Simulation summary

- the reaction Si2H6* → SiH3SiH2* + H* on Si-terminated C54-TiSi2(111) precovered with 8.8 Si per nm², 1.36 nm² cell: rev-vdW-DF2 Si-H distance in the transition state (breaking bond) 1.79 Å, magnitude of the transition state's imaginary frequency (rigid slab) 378 cm-1, net Bader charge on the adsorbate in the transition state -0.24 e, zero-point correction to the forward barrier -0.09 eV